First-principles data

[B2GP-PLYP-D3(BJ)//ωB97X-D3(BJ)] dissociative attachment process e + CF4 → F⁻ + CF3 in the gas phase (remark: not checked against measurements): 0 K thermochemical threshold energy = 2.07 eV
[ωB97M-V//ωB97X-D3(BJ)] gas-phase dissociative ionization e⁻ + Ru(acac)3 → Ru(acac)2⁺ + acac + 2 e⁻, acac: acetylacetonato (remark: not checked against measurements): 0 K thermochemical threshold energy = 9.74 eV
[CCSD(T)//ωB97X-D3(BJ)] the gas-phase dissociative electron attachment e⁻ + MoCpCl → MoCl⁻ + Cp (remark: not checked against measurements; a ground state's spin is unsure): 0 K thermochemical threshold energy = 2.81 eV
[PBE0-D3(BJ)//ωB97X-D3(BJ)] gas-phase ion-pair formation e⁻ + AlMe2F → AlMe2⁺ + F⁻ + e⁻ (remark: not checked against measurements): 0 K thermochemical threshold energy = 9.63 eV
[ωB97M-V//ωB97X-D3(BJ)] electron-attachment-induced NH2 loss from gas-phase GaH2(NH2) giving GaH2⁻ (remark: not checked against measurements): 0 K thermochemical threshold energy = 2.78 eV
[ωB97M-V//ωB97X-D3(BJ)] gas-phase dissociative electron attachment e⁻ + AlH(SMe) → Al(SMe)⁻ + H (remark: not checked against measurements): 0 K thermochemical threshold energy = 1.44 eV
[ωB97M-V//ωB97X-D3(BJ)] electron-induced dipolar dissociation of gaseous Mg(CF3)2 into Mg(CF3)⁺ and CF3⁻ (remark: not checked against measurements): 0 K thermochemical threshold energy = 8.50 eV
[ωB97M-V//ωB97X-D3(BJ)] gas-phase dissociative ionization e⁻ + Mo(O)Et → MoO + C2H5⁺ + 2 e⁻ (remark: not checked against measurements): 0 K thermochemical threshold energy = 10.70 eV
[PBE0-D3(BJ)//ωB97X-D3(BJ)] the gas-phase dissociative ionization e⁻ + GeBrI2 → GeBrI + I⁺ + 2 e⁻ (remark: not checked against measurements): 0 K thermochemical threshold energy = 11.50 eV
[B2GP-PLYP-D3(BJ)//ωB97X-D3(BJ)] gas-phase dissociative ionization e⁻ + ZrF4(OMe2) → ZrF3(OMe2)⁺ + F + 2 e⁻ (remark: not checked against measurements): 0 K thermochemical threshold energy = 12.47 eV
[ωB97M-V//ωB97X-D3(BJ)] ionizing collision of an electron with a free W(O)H molecule producing WO + H⁺ + 2e (remark: not checked against measurements; a ground state's spin is unsure): 0 K thermochemical threshold energy = 16.12 eV
[PBE0-D3(BJ)//ωB97X-D3(BJ)] the gas-phase dissociative electron attachment e⁻ + tfac → CH3C(O)CHCCF3 + O⁻, parent molecule: the neutral radical of the trifluoroacetylacetonato ligand (remark: not checked against measurements): 0 K thermochemical threshold energy = 4.07 eV
[ωB97M-V//ωB97X-D3(BJ)] electron-induced dipolar dissociation of gaseous W(NH2)2 into W(NH2)⁺ and NH2⁻ (remark: not checked against measurements; a ground state's spin is unsure): 0 K thermochemical threshold energy = 10.15 eV
[ωB97M-V//ωB97X-D3(BJ)] electron-attachment-induced NH2 loss from gas-phase MoF(NH2) giving MoF⁻ (remark: not checked against measurements; a ground state's spin is unsure): 0 K thermochemical threshold energy = 2.60 eV
[B2GP-PLYP-D3(BJ)//ωB97X-D3(BJ)] the gas-phase dissociative electron attachment e⁻ + GaCl2(OCH2CF3) → GaCl(OCH2CF3) + Cl⁻ (remark: not checked against measurements): 0 K thermochemical threshold energy = 0.68 eV
[CCSD(T)//ωB97X-D3(BJ)] electron-attachment-induced fragmentation of vapor-phase RuHCl3 into RuHCl2⁻ and neutral Cl (remark: not checked against measurements; some of this molecule's thresholds have a large triples correction; a ground state's spin is unsure): 0 K thermochemical threshold energy = -0.11 eV